HSE06 run on SrPb2F6 (space group Immm), (001) surface, 6.2 Å film finished: ⟨dNN⟩ = 2.433 Å, film thickness measured between the outermost atomic centers = 3.930 Å, minimum interatomic distance = 2.409 Å
GGA-PBEsol run on cubic Mn3Ge(311) surface (space group Pm-3m, cubic), film thickness 6.5 Å (remark: doubtful) finished: ⟨dNN⟩ = 2.386 Å, film thickness measured between the outermost atomic centers = 5.464 Å, minimum interatomic distance = 2.260 Å
r²SCAN run on Ta2C (space group P-31m), (10-10) surface, 10.9 Å film finished: ⟨dNN⟩ = 2.123 Å, film thickness measured between the outermost atomic centers = 9.325 Å, minimum interatomic distance = 2.018 Å
GGA-PBEsol run on TaCo3 (space group I4/mmm), (100) surface, 3.6 Å film finished: ⟨dNN⟩ = 2.344 Å, film thickness measured between the outermost atomic centers = 2.170 Å, minimum interatomic distance = 2.290 Å
HSE06 run on orthorhombic Cd5S3Se2(010) surface (space group Imm2, orthorhombic), film thickness 10.5 Å finished: ⟨dNN⟩ = 2.541 Å, film thickness measured between the outermost atomic centers = 8.770 Å, minimum interatomic distance = 2.493 Å
GGA-PBEsol run on L12 uranium trialuminide(111) surface, film thickness 9.7 Å (remark: not the ground state; doubtful) finished: ⟨dNN⟩ = 2.881 Å, film thickness measured between the outermost atomic centers = 7.178 Å, minimum interatomic distance = 2.795 Å
HSE06 run on rhombohedral Al5PAsSb3(11-20) surface (space group R3m, rhombohedral), film thickness 6.3 Å finished: ⟨dNN⟩ = 2.499 Å, film thickness measured between the outermost atomic centers = 4.931 Å, minimum interatomic distance = 2.317 Å
GGA-PBEsol run on Y3CuAl5, (10-10) film, about 12 Å thick (on the ordered crystal's own axes), with La for the outermost Y finished: ⟨dNN⟩ = 2.746 Å, thickness t measured between outermost atomic centres = 11.21 Å, substituent–host nearest-neighbor distance in the film = 2.907 Å